Ga-Zn-O in the amorphous phase (Ga:Zn at. ratio 2:1), O atom (bonded to 2 Ga and 1 Zn; to 2 Ga and 2 Zn without the defect; 2.56 Å from the defect) at an O vacancy (charge 0; the missing O was bonded to 3 Ga; nearest metals Ga at 1.4 Å, Ga at 1.5 Å, Ga at 2.8 Å, Ga at 3.4 Å and Ga at 3.6 Å)
functional: HSE06 on r2SCAN geometries
remark: such values missed their lab check; a learned potential made the glass; includes a lasting rearrangement of the glass
oxygen-17 quadrupolar coupling C_Q: 3.38 MHz

Be-substituted InAlP<sub>2</sub> (P-4m2, 6.25% of In atoms replaced, dopant density 6.8×10²⁰ cm⁻³), ordered alloy, neutral dopants in a periodic supercell, undoped r2SCAN lattice parameters, without SOC
functional: LAK on r2SCAN geometries
remark: not checked against measurements
number of free holes per dopant atom: 1

zinc-blende GaAs (F-43m), Sn on Ga's site next to a vacancy of As, charge +1, spin 1/2, about Cs symmetry, nucleus: As with 4 Ga at 2.44 to 2.48 Å, 2.48 Å from the atom with the most spin, mean of 2 alike
functional: PBEsol on HSE06 geometries
remark: this charge is never the stable one
site spin magnetisation (Voronoi-cell integration): 0.054 electrons

Ru(0001) + 1/4 ML O (hcp hollows, 2×2), band of the umbrella of CH3 bonded to Ru (one mode per cell) at the reacting site after the step InMe3 → InMe2* + Me*, in-plane cell area of 1.0 nm²
functional: DFT (PBEsol)
remark: not checked against measurements; another conformer than in r2SCAN+rVV10; the product may have lower forms
absolute IR intensity A per cell (E-field perpendicular to the surface): 3.8 km/mol

TS1 in water for the H<sub>2</sub>PO<sub>4</sub>⁻ ion breaking the Si-O linkage of Si(CH<sub>3</sub>)(OH)<sub>2</sub>-OSi(OH)<sub>3</sub> (cluster model for a low-k organosilicate dielectric), 3 further explicit waters, etchant at 1 mol/L, associative path; at this point: Si-O forms
functional: B3LYP-D4/C-PCM
interatomic distance r(Si-O) for the bond to the departing group: 1.656 Å
magnitude of the imaginary vibrational frequency: 106 cm⁻¹
incipient Si–O bond length: 2.189 Å
bond angle between the attacking and departing groups: 81 °

F_O in amorphous In-Ga-Zn-O (In:Ga:Zn = 2:2:1), charge +1, F as fluoride, bonded to Zn (2.05 Å), Zn (2.12 Å), In (2.34 Å)
functional: DFT (r2SCAN)
remark: a learned potential made the glass
highest local vibrational mode frequency of the defect (harmonic, frozen host): 321 cm⁻¹
net atomic charge of that F from Bader analysis: -0.81 e

HfZrO4 (Pc), Mg on Hf's site next to W on Hf's site, polar orthorhombic phase, Hf and Zr in alternate (001) planes, charge +1, spin 1/2, about C1 symmetry, nucleus: O with 2 Hf at 2.02 to 2.20 Å and 1 Zr at 2.16 Å, 2.64 Å from the atom with the most spin
functional: DD-PBE0 on HSE06 geometries
a<sub>iso</sub>(¹⁷O): -9.72 MHz
anisotropic part b of the ¹⁷O hyperfine interaction (A∥ = a<sub>iso</sub> + 2b): -10.4 MHz
¹⁷O quadrupolar coupling constant C<sub>Q</sub>: 1.75 MHz
site spin magnetisation (Voronoi-cell integration): 0.059 electrons

(110) face of bare niobium, ordered monolayer of the phosphonic acid C8H19O3P (R-PO(OH)2 → RPO3H* + ½ H2, R = octyl), molecules packed at 4.34 per nm², 1 to a cell
functional: rev-vdW-DF2
remark: this kind of calculation missed its lab check
film thickness from the topmost atom of the uncoated substrate to the topmost atom of the monolayer, ignoring hydrogen: 11.3 Å